Simulation summary

r2SCAN+U predicts that Mn3SbO8 (#186) has a log moment slope with log volume of 0.47 and a hydrostatic bulk modulus of 137 GPa.